DFT results

1. pre-perovskite lead titanate, temperature: 300, bands: hse06, carriers: holes, doping: 19: r2SCAN's bands fitted to HSE06's (with spin-orbit coupling) energy gap Eg of the band structure used, at the HSE06+SOC level 3.55 eV
2. Th3P4-type Th3As4, temperature: 600, bands: hse06, carriers: electrons, doping: 19: r2SCAN's bands fitted to HSE06's (with spin-orbit coupling) energy gap Eg of the band structure used, at the HSE06+SOC level 0.44 eV
3. Be2 S3 Zn1 (Pmn2_1), temperature: 300, bands: hse06, carriers: holes, doping: 19: r2SCAN's bands fitted to HSE06's (with spin-orbit coupling) energy gap Eg of the band structure used, at the HSE06+SOC level 3.67 eV
4. Ga1 N2 P1 (Pc), temperature: 300, bands: hse06, carriers: holes, doping: 19: r2SCAN's bands fitted to HSE06's (with spin-orbit coupling) energy gap Eg of the band structure used, at the HSE06+SOC level 3.26 eV